First-principles data

Q: What does DFT (PBEsol) give for MoZr2HfC4 (C2/m)?
A: The density of states within about 0.2 eV of the Fermi level is 0.340 states/eV per atom, the shear modulus (Hill average) is 191.4 GPa, the Young's modulus (Hill average) is 464.0 GPa, the Poisson's ratio (Hill average) is 0.212, the longitudinal speed of sound in a polycrystal is 7.687 km/s and the transverse speed of sound in a polycrystal is 4.646 km/s.